Simulation summary

crystal & space group & theory & remark & result \\
\hline
Tb₂GeBr₂ & No. 164 & HSE & 4f levels left out & calculated band gap 0.4 eV \\
Y-Sc-Mg compound YSc₂Mg₉ & No. 166 & r²SCAN & - & site moments (Sc) 0.36 μB \\